DFT results

At the r2SCAN meta-GGA level, Ta₂ZnMgLiN₅ (Cc) shows a calculated lowest direct bandgap of 3.16 eV.
According to r²SCAN with independent particles and HSE06's gap, at 589 nm, VNb₉O₂₅ (I4̄) (gap: HSE06, wavelength: 589, thickness: 500) has an index of refraction at λ = 589 nm (if hν is below the direct bandgap) of 2.31 and a double refraction at 589 nm (if that is longer than the direct-gap wavelength) of 0.057.
According to r²SCAN+rVV10, HfNiTe₄ (P31m) has a magnetic moment of 0.0 μB/atom.
According to r2SCAN meta-GGA, PdTi₂BaAs₄ (Pmmn) has a density ρ of 6.10 g/cc, a formation energy with respect to competing phases of 101 meV per atom, an E_coh per atom of 4.26 eV atom⁻¹ and a D(EF) of 0.25 per eV per atom.
At the r²SCAN+rVV10 level, SnPb₃Cs₆Te (P6₃mc) shows a formation energy per atom of -0.6 eV atom⁻¹.
According to r2SCAN meta-GGA, Ta₃AlN₆ (Ibca) has a magnetic moment of 0.0 μB/atom.
At the r2SCAN meta-GGA level, BiAuW₅ (I4/mmm) shows a magnetic moment of 0.0 μB/atom.
At the PET-MAD, harmonic, on a structure that the potential relaxed and DFT didn't level, Mg₅CBi₂ (Cmcm) shows a minimum optical mode frequency at Γ from a machine-learning force field (MLFF, imaginary modes negative) of 43 cm^-1, a MLIP highest zone-center phonon frequency without the non-analytical correction of 553 cm^-1, a minimum phonon frequency over cell-doubling q-points with a machine-learned interatomic potential (negative values denote imaginary frequencies) of 18 cm^-1, a most negative phonon frequency (MLIP, 0 if no imaginary modes) of 0 cm^-1, a phonon ω_max (MLIP) of 569 cm^-1 and an average vibrational frequency calculated with a machine-learned force field of 206 cm^-1.
At the r2SCAN meta-GGA level, PdAc₂SiO₆ (P2₁/c) shows a density ρ of 7.65 g/cc and an E_coh per atom of 6.25 eV atom⁻¹.
According to r2SCAN meta-GGA, Sc₂SrSiO₆ (P1̄) has a formation energy per atom of -3.5 eV atom⁻¹.
At the r2SCAN meta-GGA level, VO2(M1) (P21/c) (bands: r2scan) shows a bandwidth W of the frontier d states of 2.67 eV, a maximum hopping amplitude t_max of the frontier d bands of 0.290 eV and a variation in orbital energy among the frontier d orbitals of 0.70 eV.
At the DFT (PBEsol) level, YTiGe (Pnma) shows a maximum local magnetic moment of 0.63 μ_B, a μ0M of 0.20 T, an absolute spin polarisation at the Fermi level of 7 % and an energetic preference for ferromagnetism over the lowest-lying alternative ordering of 5 meV per magnetic atom.
At the r2SCAN meta-GGA level, In₃N (P6₃/m) shows a magnetic moment of 0.0 μB/atom.
At the r²SCAN+DMFT at 600 K with a fixed double counting, paramagnetic level, RhFe₃Y₂Ge₄ (Ibam) (double counting: fixed, bands: r2scan, kelvin: 600) shows a paramagnetic DMFT band gap of 0.0 eV, a largest PM-state long-lived site magnetic moment along one axis calculated with DMFT of 1.13 μ_B and a largest unscreened (instantaneous) local moment along one axis within DMFT of 2.06 μ_B.
At the r²SCAN+U level, Cu2FeSc3O7 (R3m) shows a formation energy per atom of -2.7 eV atom⁻¹.
At the r²SCAN+U level, V₂Cr₂O₇ (P1̄) shows a density ρ of 4.82 g/cc and a formation energy with respect to competing phases of 10 meV per atom.
According to r²SCAN+rVV10, Sn₂Al₂CuP₅ (C2) has a density ρ of 3.93 g/cc, a formation energy with respect to competing phases of 9 meV per atom and an E_coh per atom of 3.98 eV atom⁻¹.
At the r2SCAN meta-GGA level, BaBiCuF7 (P2/c) shows a maximum local magnetic moment of 0.76 μ_B, a μ0M of 0.00 T and an energetic preference for ferromagnetism over the lowest-lying alternative ordering of -16 meV per magnetic atom.
At the r2SCAN meta-GGA level, Ni₃Mn₂Si₃ (Pbam) shows an average volume per atom of 11 Å^3/atom.
At the r2SCAN meta-GGA level, Sn₃Ta₂Hf (Fmmm) shows a formation energy per atom of -0.1 eV atom⁻¹.
At the a photovoltaic cell's simulation (drift-diffusion, with HSE06's gap and AMSET on r²SCAN's bands) level, AgZnInSe3 (Cm) shows a PCE under solar illumination of 8.8 %, a FF under sunlight of 63 %, a short-circuit current density Jsc normalized to solar irradiance of 425 mA/W and a PV cell open circuit voltage under solar irradiation of 0.33 V.
At the r²SCAN+rVV10 level, the (211) surface of CdIn2PbAs4 (I-42m) shows a surface energy per unit area of 0.7 J m-2.
At the r2SCAN meta-GGA level, ZrOS (Pnma) shows a density ρ of 5.20 g/cc, a formation energy with respect to competing phases of 128 meV per atom and an E_coh per atom of 6.50 eV atom⁻¹. As measured, ZrOS (phase not stated) has a density of 4.87 g/cm³.
According to r2SCAN meta-GGA, La12Ni6Au (Im-3) has an average volume per atom of 27 Å^3/atom.
At the r²SCAN+rVV10 level, Al₂MnTe₄ (P3̄m1) shows an energy lowering from the trial's own spin structure to the most stable one found, whether collinear or non-collinear of 1.5 meV per magnetic atom, an energy gain of noncollinear order at fixed geometry of 0.0 meV per magnetic atom, an energy lowering from the most stable collinear to a non-collinear spin structure of 0.0 meV per magnetic atom, an E(lowest coplanar or collinear) − E(noncoplanar) of 0.0 meV per magnetic atom, a stabilisation of the most favourable collinear or non-collinear magnetic structure with respect to FM of 18 meV per magnetic atom and a magnetization allowing for noncollinear spins of 0.00 T.
At the the RPA on the volume (on r²SCAN's orbitals) level, AgCs₄I₃ (Im3̄m) shows a volume in the random-phase approximation of 46.16 Å^3/atom.
According to r²SCAN+rVV10, TaSc₂MgS₆ (Pm) has a density ρ of 4.06 g/cc, a formation energy with respect to competing phases of 114 meV per atom, an E_coh per atom of 5.40 eV atom⁻¹ and a D(EF) of 0.22 per eV per atom.
At the r2SCAN meta-GGA level, Ti2Si5 (P4/mbm) shows a magnetic moment of 0.0 μB/atom.
At the r2SCAN meta-GGA level, Y₃Gd₂CaNaO₅Br₂Cl₄ (Cm) shows a magnetic moment of 0.0 μB/atom.
At the r²SCAN+rVV10 level, AgSiTe2 (P21/c) (no spin) shows a formation energy per atom of -0.1 eV atom⁻¹.
At the r²SCAN+rVV10 level, HfLaSbO₆ (P2₁/c) shows a calculated band gap Eg of 4.4 eV.
According to r2SCAN meta-GGA, ZrSrNSF (P4/nmm) has an average volume per atom of 19 Å^3/atom.